Computed values

We ran HSE06 on the silicon-titanium pair (Si(Al)–Ti(Al)) in 2H-aluminum nitride (most stable configuration of each charge state) (remark: not checked against measurements) and found that its change in formation energy at a hydrostatic volume change of -1.5% (charge -1, Fermi level at the valence band top) is 105 meV, its change in formation energy at a hydrostatic volume change of +1.5% (charge -1, Fermi level at the valence band top) is -107 meV, its change in formation energy at -2% biaxial strain in the (001) plane (charge -1, Fermi level at the valence band top) is 485 meV, its change in formation energy at -1% strain under uniaxial stress along [100] in the most favourable orientation (charge -1, Fermi level at the valence band top) is 76 meV and its change in formation energy at +1% strain under uniaxial stress along [100] in the most favourable orientation (charge -1, Fermi level at the valence band top) is -111 meV.

We ran r2SCAN with a full core hole on an O atom (of a hydroxyl; neighbours In at 2.08 Å (which has 6 O), In at 2.29 Å (6 O), In at 2.51 Å (7 O); H at 0.982 Å; 0.98 Å from the defect) at interstitial H (charge +1; as a hydroxyl; nearest metals Zn at 2.5 Å, In at 2.5 Å, Ga at 2.7 Å, In at 2.7 Å and In at 2.9 Å) in amorphous In-Ga-Zn-O (In:Ga:Zn = 2:1:1) (remark: such values missed their lab check; a learned potential made the glass; includes a lasting rearrangement of the glass) and found that its shift of the onset of the O K-edge absorption (relative to the same atom without the defect) is 1.84 eV and its shift of the centroid of the O K-edge absorption (relative to the same atom without the defect) is 0.84 eV.

When a Ta atom (bonded to 5 N at 2.17 to 2.27 Å and 1 Ta at 2.85 Å; 2.1 Å from the defect's centre; 4.5 Å into the electrode from the electrode's other outer plane) at an N vacancy (4.4 Å into the electrode from the electrode's outer plane) in a stack of sandwich of non-crystalline HfO₂ between TaN(001) slabs (oxygen content raised by 4.8 atoms per nm²) is calculated with r2SCAN (remark: one small model of the interface; the stack has a lower, rebuilt form), the Bader charge of Ta (ground state) is 1.49 e.

When Ag on Mo's site in amorphous Mo2C (mean over sites) is calculated with r2SCAN (remark: not checked against measurements; a learned potential made the glass), the substitution energy (against bulk Ag and bulk Mo) is 1.95 eV.

When the reaction SiH2I2* → SiHI2* + H* on Si-terminated IrSi(011) (axes b < a < c) precovered with 7.6 Si per nm² (1.57 nm² cell) is calculated with r2SCAN+rVV10//rev-vdW-DF2 (remark: not checked against measurements), the reaction energy (each species adsorbed separately) is -2.65 eV.

When rock-salt BaO with 1 Ca for Ba in 16 formula units (stress-free) is calculated with r2SCAN+rVV10 (remark: not checked against measurements), the energy relative to 0.937 rock-salt BaO + 0.063 rock-salt CaO is 48.2 meV per formula unit.

We ran DD-PBE0 on HSE06 geometries on a tungsten-for-gallium substitution (W(Ga)) in wurtzite gallium nitride (charge +1, spin 1, about C3v symmetry, nucleus: Ga with 4 N at 1.93 to 1.99 Å, 3.16 Å from the atom with the most spin, mean of 3 alike) (remark: the isotropic part lacks core polarization) and found that its isotropic ⁶⁹Ga hyperfine coupling a is 67.6 MHz and its axial ⁶⁹Ga hyperfine coupling b (A∥ = a + 2b) is 2.80 MHz.

When a Ge vacancy near the interface of pseudomorphic Si on Si0.75Ge0.25(001) (distance into Si₀.₇₅Ge₀.₂₅ from interface 1: 7.5 Å, first coordination shell of 2 Ge and 2 Si) is calculated with HSE06 (remark: one site in one model; a nearby site is lower; a lower state of another sort isn't counted; includes a wider rearrangement of the stack; this method missed its lab check; includes rebonding), the vertical level above valence band of Si0.75Ge0.25 (charge -1 to -2) is 0.96 eV, the relaxation energy after the vertical transition (charge -1 to -2) is 0.20 eV, the vertical level above valence band of Si0.75Ge0.25 (charge -2 to -1) is 0.45 eV, the relaxation energy after the vertical transition (charge -2 to -1) is 0.30 eV and the mass-weighted displacement ΔQ between the charge states (-1/-2) is 24.7 amu^½ Å.